DFT results

formula; space group; method; remark; magnetic moment per atom [μ_B/atom]
Y13BaRb12SbS25; R3, rhombohedral; r²SCAN; -; 0.00
Ru3Sc5; P63/mcm, hexagonal; r²SCAN; -; 0.00
V4TiO12; P213, cubic; r2SCAN+U; -; 0.00
CuAgSiS3; Cc, monoclinic; HSE06; -; 0.00
CoReYSi2; P4/nmm, tetragonal; r²SCAN; -; 0.00
MgF2; P-3m1; r2SCAN+rVV10; -; 0.00
KBa4Sb3; Pnma; r2SCAN+rVV10; -; 0.00
Ca3Ta2O8; I41/a; r²SCAN; -; 0.00
AlIrSr2; R3m, rhombohedral; r2SCAN+rVV10; -; 0.00
Cd26AgSe26At; F-43m, cubic; HSEsol; -; 0.00
Cr2TiN2H; P-3m1; PBEsol; -; 0.00
InIrRuHf; P63mc, hexagonal; r²SCAN; the magnetic order is undecided; 0.11
Ga2HgSe2S2; C2, monoclinic; r²SCAN; -; 0.00
ordered Sc2HfC2I0.5Br0.5; Pmma, orthorhombic; r²SCAN; -; 0.00
Sn3TiO8; P2, monoclinic; r2SCAN+rVV10; -; 0.00
ordered CsNaBiTe0.5S1.5; Pc, monoclinic; r2SCAN+rVV10; -; 0.00